Relaxed structures from a DFT study of an As vacancy near the interface of Al2O3 on Ga-terminated GaAs(001)

They can include metastable forms and reference structures, such as a clean host or a free molecule. Learned potentials proposed many of the starting structures, and made any amorphous part.

A periodic cell (Al112As95Ga112H4O190, net moment 1 μB), relaxed in HSE06:
513
Lattice="11.3358 11.3358 0 -11.3358 11.3358 0 -0.0466 0.1965 31.2178" pbc="T T T"
Ga 8.668 8.698 0.148
O 1.766 4.128 0.21
Ga -2.668 8.696 0.164
Ga -8.768 8.834 0.235
Ga 2.579 8.823 0.211
O 1.737 15.424 0.225
Ga -11.203 11.264 0.314
Ga 0.137 11.255 0.309
Ga -3.176 14.096 0.259
Ga 8.167 14.086 0.265
Ga -5.544 16.856 0.316
Ga 5.798 16.851 0.34
Ga -6.08 11.823 0.489
Ga 5.264 11.814 0.463
Ga 2.87 14.241 0.945
Ga 2.863 2.929 0.961
As -1.521 4.303 1.388
As -1.524 15.639 1.385
As 1.262 7.164 1.465
As -4.27 7.279 1.496
As 7.066 7.277 1.481
As 1.252 18.499 1.473
As -7.245 10.075 1.709
As -1.438 10.061 1.738
As 4.101 10.064 1.687
As 9.89 10.062 1.732
As 1.34 1.358 1.905
As 1.346 12.679 1.902
As -4.377 12.812 1.874
As 6.955 12.802 1.87
As 4.369 4.458 1.955
As 4.36 15.778 1.954
Ga -2.874 5.752 2.926
Ga -2.878 17.088 2.919
Ga -0.118 2.981 2.995
Ga 2.692 5.862 3.034
Ga -5.73 8.626 3.005
Ga 5.61 8.621 2.997
Ga -0.113 14.311 2.984
Ga 2.688 17.189 3.036
Ga -0.034 8.543 3.054
Ga -0.043 19.881 3.055
Ga -2.883 11.393 3.188
Ga 8.446 11.388 3.19
Ga -8.554 11.375 3.3
Ga 2.789 11.356 3.29
Ga -5.637 14.318 3.332
Ga 5.696 14.309 3.33
As 1.328 4.369 4.447
As -1.482 7.137 4.447
As 1.321 15.697 4.449
As -1.492 18.473 4.445
As -1.495 1.575 4.503
As -7.177 7.242 4.459
As 4.161 7.246 4.458
As -4.333 9.978 4.527
As 6.996 9.971 4.529
As -1.491 12.912 4.504
As -4.205 4.442 4.57
As 1.327 9.935 4.583
As -7.133 12.867 4.617
As 4.202 12.852 4.613
As -4.204 15.786 4.57
As 1.318 21.279 4.579
Ga -0.079 0.118 5.916
Ga 2.736 2.972 5.942
Ga -5.747 5.819 5.899
Ga -0.062 5.766 5.911
Ga 5.587 5.824 5.898
Ga -2.889 8.554 5.91
Ga 8.441 8.55 5.914
Ga -0.077 11.449 5.913
Ga 2.732 14.294 5.936
Ga -0.075 17.098 5.908
Ga -2.86 2.966 5.981
Ga -8.556 8.595 5.975
Ga 2.789 8.592 5.985
Ga -5.703 11.434 5.98
Ga 5.628 11.426 5.988
Ga -2.864 14.302 5.978
As 4.187 4.391 7.329
As -1.484 10.012 7.323
As 9.847 10.014 7.317
As 4.178 15.717 7.32
As 1.341 18.508 7.349
As 1.34 1.525 7.353
As -1.447 4.368 7.381
As -4.323 7.191 7.36
As 1.352 7.173 7.363
As 7.002 7.191 7.366
As -7.142 10.029 7.368
As 4.192 10.022 7.391
As -4.3 12.885 7.372
As 1.335 12.851 7.357
As 7.042 12.874 7.368
As -1.465 15.706 7.385
Ga -0.062 2.934 8.797
Ga -2.892 5.773 8.78
Ga 2.784 5.784 8.782
Ga -5.74 8.611 8.782
Ga -0.058 8.618 8.776
Ga 5.615 8.621 8.807
Ga -2.883 11.435 8.753
Ga 2.767 11.441 8.792
Ga 8.467 11.439 8.761
Ga -8.553 11.454 8.775
Ga -5.745 14.307 8.778
Ga -0.078 14.264 8.786
Ga 5.595 14.301 8.757
Ga -2.92 17.104 8.791
Ga 2.759 17.105 8.764
Ga -0.062 19.957 8.765
As -4.314 4.365 10.195
As 1.374 4.358 10.177
As -1.475 7.2 10.199
As 4.178 7.218 10.219
As -9.952 10.022 10.187
As -4.316 10.046 10.16
As 1.362 10.017 10.236
As 7.051 10.046 10.187
As -1.493 12.841 10.203
As 9.867 12.836 10.206
As -7.154 12.886 10.197
As 4.189 12.873 10.179
As -4.337 15.706 10.238
As 1.325 15.7 10.168
As -1.507 18.548 10.178
As 4.164 18.529 10.184
Ga 0.003 0.118 11.62
Ga 2.76 2.965 11.627
Ga -0.01 5.789 11.597
Ga -2.942 8.611 11.58
Ga 8.482 8.674 11.632
Ga -0.066 11.445 11.637
Ga -5.715 11.46 11.591
Ga 5.676 11.5 11.589
Ga -2.937 14.226 11.636
Ga 8.415 14.241 11.609
Ga 2.732 14.283 11.558
Ga -0.095 17.123 11.585
Ga 5.591 17.132 11.598
Ga 5.579 5.823 11.661
Ga 2.776 8.601 11.699
Ga 2.753 19.913 11.651
As -1.424 4.326 12.943
As 4.131 15.7 12.946
As 4.141 4.403 13.037
As -4.373 7.254 13.031
As -7.093 10.015 12.987
As -1.524 10.001 13.007
As 4.275 10.078 13.024
As 1.353 12.896 13.03
As -1.529 15.704 12.979
As -1.368 21.353 13.021
As 1.373 1.562 13.071
As 1.385 7.133 13.134
As 7.055 7.247 13.06
As -4.364 12.844 13.095
As 7.035 12.854 13.091
As 1.305 18.477 13.055
Ga -2.902 5.729 14.234
Ga -0.164 8.541 14.41
Ga -8.473 11.439 14.384
Ga 8.518 11.352 14.444
Ga 2.903 11.571 14.415
Ga 5.465 14.289 14.387
Ga -0.093 14.355 14.422
Ga 2.756 17.051 14.443
Ga -0.045 3.022 14.502
Ga -2.941 11.353 14.472
Ga -5.766 14.384 14.466
Ga -2.961 17.017 14.483
Ga -0.085 19.88 14.542
Ga 2.789 5.691 14.636
Ga -5.811 8.623 14.565
As 5.697 8.642 14.591
As 1.35 10.095 15.59
As 6.934 15.78 15.603
H 3.674 6.532 15.731
As -1.457 1.548 15.823
As -1.563 7.024 15.815
As -9.778 9.948 15.778
As -1.573 12.927 15.768
As -7.175 12.901 15.854
As -4.66 16.008 15.879
As -1.553 18.388 15.942
As 3.984 18.563 15.88
Ga 7.274 10.05 15.996
As 4.081 13.004 16.006
As 1.329 15.669 15.951
As 1.377 4.286 16.076
As -4.282 9.973 16.055
Ga 5.093 7.512 16.829
Ga 8.14 14.201 16.92
Ga -3.243 14.377 16.857
Ga -11.093 11.562 16.97
Ga 0.063 11.625 16.964
Ga -5.76 5.857 17.06
Ga 5.847 11.659 17.07
Ga -5.535 11.749 17.233
Ga 0.071 5.958 17.334
Ga -3.197 8.059 17.297
Ga 0.149 17.322 17.354
Ga 2.101 8.952 17.536
Ga -8.701 13.938 17.531
Ga 2.335 14.044 17.539
Ga -3.188 19.601 17.463
Ga 2.656 19.936 17.688
O -4.697 7.189 17.947
O 0.7 7.741 17.899
O 3.832 8.455 17.931
O -4.322 13.094 17.867
O 6.874 13.136 17.938
O 0.931 19.015 17.947
H 4.97 16.198 18.117
O 6.41 7.545 18.194
O -9.955 12.569 18.164
O 1.212 12.575 18.17
O -0.248 10.443 18.406
O -0.132 21.768 18.446
O -2.747 3.704 18.491
O -2.559 14.978 18.452
O 4.818 11 18.568
O -7.015 8.401 18.679
O -6.539 11.277 18.729
O -7.792 14.981 18.694
Al -0.414 8.754 18.822
Al -0.197 20.057 18.832
O -2.037 8.079 18.851
O -1.877 19.376 18.932
O -0.204 5.149 18.991
O 2.839 15.092 18.998
O -0.011 16.369 18.951
O -8.988 9.987 19.209
O 2.196 10.005 19.187
Al 3.933 9.628 19.41
Al -3.703 13.695 19.45
Al -10.159 11.308 19.511
Al 7.482 13.776 19.524
Al -5.48 7.682 19.551
Al 1.012 11.339 19.551
Al -1.443 3.908 19.712
Al -1.231 15.139 19.665
Al -7.305 9.766 19.81
Al 5.968 7.536 19.935
Al 5.305 11.869 19.966
O -4.826 15.021 20.07
Al 4.338 15.071 20.085
O 6.26 15.079 20.136
Al -6.77 15.258 20.078
Al 1.445 16.031 20.143
Al -6.094 12.135 20.162
O 0.317 3.209 20.35
Al 1.136 4.851 20.283
O 4.987 5.823 20.289
O 1.784 6.633 20.31
O 6.973 12.002 20.308
O -4.377 12.069 20.324
O -2.129 13.565 20.265
O 9.092 13.646 20.322
O 1.963 17.867 20.308
O -3.971 6.963 20.39
O 0.394 14.452 20.385
O 5.087 17.524 20.364
O -5.278 9.337 20.467
O 6.331 9.262 20.529
O 4.381 13.285 20.542
O -3.843 18.114 20.48
Al -2.468 7.727 20.594
O 4.216 8.19 20.602
O -0.128 8.609 20.584
Al -2.358 19.028 20.635
O 0.076 19.925 20.61
Al -4.325 5.287 20.798
O -0.444 11.267 20.792
O 10.933 11.311 20.797
Al -3.957 16.389 20.837
O -2.421 4.922 20.891
Al 3.442 6.509 20.905
O -6.888 13.562 20.87
O -2.171 16.125 20.907
O 4.289 10.756 21.017
O -9.442 12.24 20.96
O 1.852 12.165 21.016
Al 3.549 18.067 21.028
O 2.903 4.597 21.132
O -2.627 9.391 21.143
O -7.544 8.491 21.203
O 8.862 9.348 21.235
Al -4.015 10.513 21.233
O -7.044 11.017 21.215
O 3.186 15.863 21.248
Al 7.464 10.488 21.262
Al 0.468 7.119 21.44
Al -1.578 12.459 21.396
Al 9.74 12.47 21.352
Al 0.647 18.374 21.427
Al 0.891 2.185 21.628
Al -0.983 9.823 21.64
Al -0.799 21.138 21.614
O 0.176 5.341 21.711
Al 3.461 12.243 21.659
Al 0.944 13.516 21.728
O 0.43 16.581 21.708
Al -7.946 12.506 21.861
Al 5.09 9.275 22.047
O -1.345 18.407 22.039
O -1.5 7.168 22.079
Al -6.334 9.298 22.271
O -2.747 11.575 22.265
O 8.584 11.611 22.263
Al -1.494 5.286 22.424
Al -1.239 16.543 22.413
O -4.534 16.472 22.521
O -0.573 1.886 22.604
O -4.588 5.24 22.56
O 3.537 6.604 22.742
O -0.544 13.154 22.658
O 2.159 2.697 22.793
O 6.478 10.328 22.844
Al 2.926 4.407 22.932
O 6.04 7.854 22.919
O -4.867 10.344 22.874
O 2.12 14.121 22.881
O 3.535 17.86 22.89
O 1.002 7.684 23.017
Al 2.97 15.805 23.02
O 1.077 19.011 23.041
O -5.316 7.893 23.058
Al 5.384 6.161 23.213
O 6.65 13.441 23.248
O -2.367 3.853 23.344
Al -5.963 6.194 23.322
O 3.663 9.357 23.318
O 4.023 12.09 23.313
O -4.642 13.416 23.295
O -0.531 21.033 23.349
O -0.596 9.697 23.351
O -2.276 15.158 23.362
O -7.357 12.148 23.489
Al -4.06 15.092 23.534
Al 7.174 15.131 23.511
O -6.756 15.739 23.497
O -7.621 9.39 23.65
O 4.629 15.707 23.598
Al 2.625 7.894 23.722
Al -3.664 11.683 23.787
Al 7.659 11.691 23.776
Al -0.651 18.933 23.842
Al 2.672 19.22 23.801
Al -0.726 7.612 23.859
Al -1.514 2.463 23.993
O -0.776 5.825 24.044
Al 7.113 8.874 24.023
Al -1.464 13.761 24.045
O -0.665 17.137 24.048
Al -4.215 8.877 24.108
Al 5.3 12.914 24.22
Al 3.094 10.841 24.331
O -9.856 12.029 24.286
O 1.532 11.986 24.255
Al -5.997 12.912 24.284
O 2.027 4.422 24.493
Al 0.412 10.645 24.481
Al -8.26 10.882 24.499
Al 0.385 22.007 24.519
Al 1.518 2.562 24.604
O -3.088 10.185 24.594
O 8.231 10.177 24.563
Al 1.556 13.925 24.627
O 2.056 15.795 24.591
O -2.556 7.814 24.708
O -2.537 19.137 24.652
O 8.753 12.735 24.849
O 1.82 9.628 24.927
O -2.56 12.713 24.875
O -0.194 3.087 24.95
O 5.274 6.288 24.968
O -0.159 14.406 24.997
O -6.076 6.281 25.073
O -9.571 9.726 25.094
O -4.564 15.531 25.146
O -4.907 11.827 25.241
O 6.412 11.844 25.199
O 6.763 15.515 25.174
Al -6.372 15.797 25.297
Al -0.508 4.798 25.405
O 2.341 7.154 25.401
O 4.581 13.945 25.426
O -6.704 13.995 25.447
Al 4.957 15.769 25.377
Al -0.46 16.124 25.427
O 6.071 8.941 25.544
Al -1.838 9.384 25.518
O 2.334 18.523 25.489
Al -1.861 20.704 25.489
O -0.294 8.181 25.568
O -5.23 8.954 25.642
O -0.305 19.506 25.579
O -0.687 10.765 25.841
O 10.576 10.779 25.832
O 3.994 11.345 25.82
Al 2.237 5.436 25.961
O -7.337 11.409 25.959
Al 2.251 16.801 26.045
Al 1.367 8.438 26.182
Al -5.512 7.324 26.334
Al 5.828 7.312 26.257
Al 5.653 10.51 26.33
O -1.958 16.45 26.33
Al 1.338 19.797 26.253
O 2.016 2.315 26.368
O -1.975 5.116 26.354
Al -5.687 10.521 26.396
Al -3.541 12.476 26.443
Al 7.783 12.491 26.422
O 2.01 13.595 26.375
Al -2.406 7.098 26.518
Al 3.675 12.993 26.544
Al -2.391 18.42 26.481
O 3.767 4.872 26.577
Al -7.636 13.09 26.59
Al -3.771 4.559 26.716
O 0.626 5.232 26.693
Al -3.764 15.896 26.698
O 3.764 16.186 26.659
O -4.024 17.826 26.743
O -4.026 6.495 26.804
O 0.625 16.566 26.758
O -3.423 14.115 27.042
O -2.453 8.911 27.107
O 7.909 14.115 27.054
O -2.479 20.225 27.078
O 4.614 7.229 27.53
O -6.73 7.233 27.596
Al -0.796 11.077 27.571
Al 10.524 11.084 27.558
O -4.657 11.491 27.632
O 6.683 11.469 27.587
O 2.088 9.013 27.703
Al 0.85 2.299 27.767
O 4.819 9.833 27.797
O -2.26 12.013 27.804
O 9.064 12.022 27.809
Al 0.851 13.625 27.775
O -5.286 15.863 27.802
O 6.051 15.853 27.829
O 2.085 20.339 27.783
O -6.511 9.84 27.863
O -0.672 3.162 27.985
O -1.415 6.907 27.998
O -10.65 11.89 28.013
O 0.696 11.884 28.038
O -0.669 14.492 27.998
O -1.423 18.24 27.985
Al -0.971 5.164 28.108
O 4.344 12.97 28.148
Al -0.953 16.506 28.105
Al 4.514 5.536 28.217
O -6.989 13.031 28.204
Al 3.742 8.528 28.346
Al 4.513 16.871 28.271
Al -2.331 2.654 28.437
Al -7.59 8.536 28.412
Al -2.332 13.996 28.432
O -0.322 9.688 28.522
O -0.337 21.027 28.498
Al 4.838 11.293 28.743
Al -1.692 19.875 28.748
O -2.707 4.506 28.776
Al -1.674 8.542 28.773
Al -6.511 11.328 28.769
O -2.715 15.848 28.753
Al 1.431 10.339 28.908
Al -9.918 10.357 28.913
O 3.02 5.383 29.032
O 1.853 2.842 29.105
O 1.873 14.174 29.097
O 3.022 16.732 29.1
Al -3.649 11.456 29.232
Al 7.695 11.451 29.203
Al -4.384 4.86 29.309
O -8.319 11.308 29.275
O 3.033 11.279 29.264
Al -4.393 16.2 29.288
Al 3.146 13.044 29.487
Al -8.204 13.066 29.52
O 0.095 5.349 29.565
O 0.092 16.684 29.577
O -5.654 6.033 29.744
O 5.67 6.037 29.718
O -2.915 9.844 29.721
O 8.418 9.837 29.698
Al 1.716 4.591 29.752
Al 1.709 15.915 29.772
O -3.052 13.187 29.879
O 8.284 13.181 29.883
O 3.49 8.488 30.019
O -7.806 8.488 30.089
O 6.008 11.446 30.057
O -5.337 11.462 30.086
H -0.562 0.97 30.394
H -0.567 12.3 30.398
O -1.551 7.723 30.47
O -1.555 19.06 30.456
O 1.186 10.151 30.692
O 1.175 21.49 30.695
O -4.433 15.578 30.923
O 6.909 15.572 30.942
O -7.404 13.32 31.043
O 3.944 13.31 31.009
Ga -0.469 6.256 31.133
Ga -0.478 17.599 31.133
